Simulation summary

| formula | space group | functional | calculated electronic band gap [eV] |
|---|---|---|---|
| SnTeY2 | No. 166 | r2SCAN | 0.0 |
| BaCo4Si2P10 | C2/m | r2SCAN | 0.0 |
| Rb2KZrOF5 | I4mm | r2SCAN | 5.3 |
| GaPSeS3 | P21/c | DD-RSH-CAM with spin-orbit coupling | 3.6 |